Calculated properties

| compound | symmetry | case | theory | remark | result |
|---|---|---|---|---|---|
| pristine GaAs(110) | - | band of the rock of CH3 bonded to N (the lower in wavenumber of 2 such; 3 modes per cell) at the reacting site after the step SiMe3(NMe2) → SiMe3* + NMe2*, supercell cross-section 1.4 nm² | PBEsol | the product may have lower forms | intensity-weighted band center in the harmonic approximation 1061 cm^-1 |
| amorphous Ga-Zn oxide (Ga:Zn = 1:5) | - | Zn atom (bonded to 4 O at 1.94 to 2.07 Å) (the lower in coupling of 2 such), defect-free, quenched sample 4 | r2SCAN with semicore states | such values missed their lab check; a learned potential made the glass | ⁶⁷Zn quadrupole coupling C_Q (eQV_zz/h) 13.0 MHz |
| cubic Y₂O₃ | Ia3̄ | vacancy-vacancy pair (VY–VO), charge -2, spin 1/2, on the Y site with 6 O at a mean 2.28 Å, about C1 symmetry, nucleus: Y with 5 O at 2.22 to 2.30 Å, 4.2 Å from the atom with the most spin | DD-PBE0 on HSE06 geometries | - | Voronoi spin population of the atom 0.266 electrons |
| O vacancy near the a-Al₂O₃/ZnO(112̄0) interface | - | 2.3 Å into the ZnO from interface 1, total charge 0, reaction: the O vacancy + H2 → 2 H on its cations | HISS | one path at one site in one model; not checked against measurements | energy of the final state relative to the initial state -1.39 eV |
| W₅Si₃ | I4/mcm | W₅Si₃ prototype, [110] tensile loading, all other stresses zero | r2SCAN | not checked against measurements; in r2SCAN an instability sets in before the peak | ε_eng at peak tensile stress 15 % |
| glassy WO₃ | - | reaction W-O + H2O → W-OH + H-O of one molecule with one W-O bond, at a typical W–O–W linkage of 121°, breaking bond 1.94 Å, target W bonded to 6 O, leaving O to 2 W | PBE0-D3(BJ) on r2SCAN+rVV10 geometries | a learned potential made the glass; its cells are open ones, with large voids; the highest of 2 saddles; a higher saddle may lie on the way | calculated electronic gap of the cell at k = 0 in the transition state (TS) 4.36 eV |
| (111) surface of germanium with every outermost atom terminated by a single hydrogen atom | - | etch step (*Ge)3Ge(OCH3) + H2O(g) → (*Ge)2Ge(OCH3)(OH) + *GeH (H2O breaking the Ge-Ge back bond), supercell cross-section 1.25 nm² | r2SCAN+rVV10 | - | bond length d_Ge–O in the product for the bond formed in the reaction 1.81 Å; bond length d_Ge–H in the product for the bond formed in the reaction 1.54 Å |
| ZnInGaO₄ | R3m | lead-for-indium substitution (PbIn), modeled as ordered, 1 x 10^20 defects per cm^3 of charge +1, ignoring phonon scattering by free carriers, mean over all directions | r2SCAN + T-matrix and Boltzmann transport | this method missed its lab check on dopants that give free carriers; the defect's scattering is probably a little low; the real, disordered material conducts heat much less well | lattice thermal conductivity at 300 K with a boundary scattering length of 20 nm 5.32 W/m-K; lattice thermal conductivity at 300 K with a boundary scattering length of 100 nm 9.14 W/m-K; lattice thermal conductivity at 300 K with a boundary scattering length of 1000 nm 15.0 W/m-K |
| a-InGaO (In:Ga = 1:2) | - | Ga atom (bonded to 5 O at 1.84 to 2.19 Å), defect-free quenched configuration #7 | r2SCAN with semicore states | such values missed their lab check; a learned potential made the glass | gallium-71 quadrupolar coupling C_Q 39.3 MHz |
| a-InZnO (In:Zn = 1:5) | - | O atom (bonded to 4 Zn at 1.92 to 2.02 Å), defect-free quenched configuration #5 | r2SCAN with semicore states | such values missed their lab check; a learned potential made the glass | ¹⁷O quadrupole coupling constant (C_Q) 1.53 MHz |
| SiBr₃CH₃···In(CH₃)₂Br product complex formed by gas-phase ligand exchange between SiBr₄ and In(CH₃)₃ | - | 2S+1 = 1 | ωB97X-D3(BJ) | - | length of the Si–Br bond that is cleaved in the reaction 4.08 Å; Mayer bond order (MBO) of the Si–Br bond cleaved during the reaction 0.00; length of the In–C bond that is cleaved in the reaction 4.80 Å; Mayer bond order (MBO) of the In–C bond cleaved during the reaction 0.00; Si–C distance (bond formed in the reaction) 1.83 Å; MBO(Si–C) for the bond formed during the reaction 1.23 |
| reaction OH* → H* + O* on Si-terminated tetragonal WSi₂(112) precovered with 14.5 O per nm² | - | cell cross-section 1.24 nm^2 | rev-vdW-DF2 | the layer has a lower arrangement that the search missed; the surface itself rearranges; the layer rearranges into a lower form than its reference; may include a further rebuilding of the surface | oxygen-hydrogen distance in the activated complex (bond being broken) 1.34 Å; TS imaginary mode frequency with a frozen slab (absolute value) 1143 cm^-1; q_ads(TS), net Bader charge -1.33 e; ZPE correction to Ea,fwd -0.16 eV |
| solid Ti(C9H27Si4)(NMe2)3 (C9H27Si4 has SMILES C[Si](C)(C)[Si-]([Si](C)(C)C)[Si](C)(C)C) | - | molecular solid in R3c, primitive cell of 2 formula units, assumed to pack like the corresponding hafnium compound | rev-vdW-DF2 | this method missed its lab check on differences between like compounds; probably too high, as the crystal has no thermal expansion or disorder | solid-to-vapor entropy change at 1 bar and 298 K 238 J/(mol K) |
| monoclinic HfO₂ | - | zirconium-tungsten pair (ZrHf–WHf), net charge 0, spin quantum number 1, approx. C1 local symmetry | PBEsol on HSE06 geometries | - | N↑ − N↓ summed over all Hf atoms 0.10 electrons; N↑ − N↓ summed over all O atoms 0.50 electrons; N↑ − N↓ summed over all W atoms 1.38 electrons; N↑ − N↓ summed over all Zr atoms 0.03 electrons |
| hydrogen interstitial defect in amorphous In-Ga-Sn oxide of metal composition In:Ga:Sn = 4:1:1 | - | N = 155 atoms, sample 1 | r2SCAN + transition-state theory | a learned potential made the glass; not checked against measurements | DH/DD at 100 °C 1.7 |
| α-cristobalite SiO₂(101) surface with 4.9 single silanol groups per nm² | - | O atom (bonded to C and In; accepting 2 H bonds from O) of intact adsorbed InMe2(OiPr), adsorbed at an areal density of 0.61/nm² | r2SCAN on r2SCAN+rVV10 geometries | at best metastable, as a reacted form is lower | initial-state Bader charge of O (no core hole) -1.21 e; Bader atomic charge q(O) in the core-hole final state, hole charge counted -0.73 e; screening electrons gained by the adsorbate with the core hole (Bader count, which overstates charge transfer) 0.15 |
| interstitial C atom close to the interface between SiO₂ and 4H-SiC(112̄0) | - | a-SiO₂, distance to interface 2 = 4.6 Å, q = +2: bonds to 1 O + 1 Si, q = -2: bonds to 1 O + 2 Si | HISS | one site in one model; includes a wider rearrangement of the stack; its rebonding leaves an atom further out short of a bond; not converged with the cell's size; the same calculation in HSE06 missed its lab check | effective Hubbard correlation energy U of the defect at charge +1 -1.49 eV |
| w-AlN:Y with Y at 8.33% of cation sites | - | 0% biaxially strained (0001) film, disorder represented by a single Al₄₄Y₄N₄₈ SQS, concerted polarization flip through the flat-layered hexagonal structure | PBEsol | - | half of the polarisation reversal 2P_s along the c-axis 125.7 μC/cm² |
| wurtzite GaN | P63mc | Ge on Ga's site next to a vacancy of N, net spin 1 μB at charge +1 and 0 μB at charge 0 | HSE06 | such values missed their lab check | full width at half maximum of the emission band at 0 K for hole capture at charge 0 0.38 eV |
| HfZrO4 | Pc | N on O's site next to Sc on Hf's site, an ordered alloy, in its lowest form at each charge | DD-r2SCAN | not checked against measurements | defect relaxation volume in charge state +1 at EF = E_VBM 4.6 Å³; relaxation volume ΔV_rel of the +1 charge state, Fermi energy at the conduction band edge 6.7 Å³ |
| the aqueous conversion of [WO(C3H2O4)(OH)(H2O)2] (distorted octahedral, doublet, ligand bound by 2 carboxyl O) to [WO(C3H2O4)(OH)(H2O)] (trigonal bipyramidal, doublet, ligand bound by 2 carboxyl O) | - | balanced by liquid water; ligand, in any protonation state: malonate | PBE0-D3(BJ)/SMD//B3LYP-D4 with no outer waters | not checked against measurements | standard Gibbs free energy change at 25 °C 12.1 kJ mol⁻¹ |
| a shorted capacitor of tetragonal (P4mm) PbTiO3 (001) on SrO-ended SrRuO3(001) and under SrO-ended SrMoO3(001) | - | 17 cation planes thick, ending in TiO2, cubic perovskite SrRuO3 and cubic perovskite SrMoO3 strained to fit the film, abrupt single-domain model, polarized away from the top interface, reached by spontaneous reversal from the opposite polarity, at the interface that the polarization points toward | r2SCAN+rVV10 | not checked against measurements; the film reconstructed here | 2D density of Ti(film)···O(electrode) close contacts 6.6 per nm²; smallest interatomic separation between film-side Ti and electrode-side O 1.80 Å; mean interfacial bond length between film Ti and electrode O 1.80 Å; 2D density of O(film)···Sr(electrode) close contacts 26.6 per nm²; smallest interatomic separation between film-side O and electrode-side Sr 2.98 Å; mean interfacial bond length between film O and electrode Sr 2.98 Å |
| Sc/Mo-codoped Hf₀.₅Zr₀.₅O₂ in the antipolar Pbca phase, 12.5 cation% Sc and 6.25 cation% Mo | - | unstressed, disorder represented by a single Hf₁₃Zr₁₃Sc₄Mo₂O₆₄ quasirandom cell | r2SCAN+rVV10 | - | effective number of nearest neighbors of Mo 5.9; mean bond distance of Mo to its bonded neighbours 1.950 Å; effective number of nearest neighbors of O 3.3; mean bond distance of O to its bonded neighbours 2.116 Å |
| CH₃CNH/Pt(111) adsorption system | - | - | r2SCAN+rVV10//rev-vdW-DF2 | the same calculation in rev-vdW-DF2 missed its lab check | reaction energy to form it from the gases CH₄, NH₃ and H₂ 1.36 eV |
| Al substituting for Cu at the coincidence interface of Al-terminated θ-CuAl2(001) with N-terminated WC-type TaN(0001) | - | antisite areal density 1/1.08 nm⁻², 3:15 coincidence-site supercell, twisted by 15°, with 0.1% and -3.7% strain on TaN | PBEsol | the same calculation in r2SCAN missed its lab check; an idealized interface, with no sites tried inside the TaN; the conductor would break within itself first; the fracture surfaces are metastable | negative of the Rice–Wang embrittling potency for an antisite atom on the CuAl₂ fracture surface -0.06 eV |
| clean (101̄0) facet of AlN | - | etch step CF3I(g) → CF2 (on 1 Al) + F (on 1 Al) + I (on 1 Al), where the CF2 is held only through its F, with no bond from its C to the surface (CF3I breaking its C-I bond), supercell cross-section 0.93 nm² | HSE06-D3(BJ)//r2SCAN+rVV10 | a far lower form of the product probably exists | calculated thin-slab energy gap with the products still on the surface, taking surface states into account 1.86 eV |
| bare CoSi2(111), ending in a Si-Co-Si trilayer | - | recoil ejection of Si from the surface, kick along the outward normal to the Si atom, which has 3 Si-Si and 3 Si-Co bonds to the surface and is outermost, 1.10 nm² cell at 0 K, one trajectory after a recoil of 6.962 eV | r2SCAN molecular dynamics | - | perpendicular kinetic energy E⊥ of Si at 89.27 fs 0.55 eV; perpendicular kinetic energy E⊥ of Si at 121.07 fs 0.31 eV |
| rutile TiO2 | P42/mnm | W on Ti's site, net spin 0 μB at charge +2 and 1 μB at charge +1 | HISS | depends on the cell's size; such values missed their lab check | Franck–Condon shift dFC in charge state +2, from the geometry of charge state +1 1.13 eV; mean number of phonons emitted (Huang–Rhys factor) on relaxing in charge state +2 from the charge +1 geometry 24; effective phonon energy ħΩ in charge state +2, along the +2/+1 configuration coordinate 41 meV; effective phonon energy ħΩ in charge state +1, along the +2/+1 configuration coordinate 39 meV |
| TiI₄/C54-TiSi₂(111) (Si termination, CH₃ precoverage 8.8 nm⁻²) | - | cell cross-section 1.36 nm^2 | r2SCAN+rVV10//rev-vdW-DF2 | the same calculation in rev-vdW-DF2 missed its lab check on clean surfaces; the surface itself rearranges; may include a further rebuilding of the surface | adsorption energy ΔE_ads (exothermic negative) -0.70 eV |
| clean InAs(001)(2×4)-β2 | - | reaction GaCl3(g) → GaCl2* + Cl* (dissociative adsorption) at the two atoms of one dimer (bare As and bare As), top-dimer site, 2.96 nm² simulation cell | transition-state theory on HSE06-D3(BJ)//r2SCAN+rVV10 | r2SCAN+rVV10 missed its lab check on barriers; a lower path may exist | log10 of the reaction rate per free site in s⁻¹ from the gas at 1 Torr and 550 °C 0.5; log10 of the reaction rate per free site in s⁻¹ from the gas at 1 Torr and 700 °C 0.7; log10 k (s⁻¹) for barrier crossing from the adsorbed state, 400 °C -2.2; log10 k (s⁻¹) for barrier crossing from the adsorbed state, 550 °C 0.6; log10 k (s⁻¹) for barrier crossing from the adsorbed state, 700 °C 2.6 |
| Nb_6 cluster on a 1T-HfS₂ monolayer | - | most stable flat-lying geometry | r2SCAN+rVV10 | - | shortest Nb-Nb distance in the cluster 2.50 Å; nearest-neighbor distance to a surface S atom 2.36 Å; Bader charge transfer from the cluster to the support (positive when the cluster loses electrons) 3.83 e; Hirshfeld-partitioned net spin moment on the supported cluster 1.4 μ_B; adhesion energy of the cluster to the support, without cluster relaxation energy (positive = attractive) 13.79 eV |
| glassy SrTiO₃ | - | reaction Sr-O + HF → Sr-F + H-O of one molecule with one Sr-O bond, at one 2.66 Å bond picked for a low transition state, with the attacked Sr bonded to 7 O, and the leaving O to 1 Ti and 3 Sr at angles of 81°, 107° and 136° to the bond, before the molecule comes | r2SCAN+rVV10 | a learned potential made the glass | net Bader charge of the strontium atom under attack 1.60 e; q_Bader(leaving O) -1.29 e |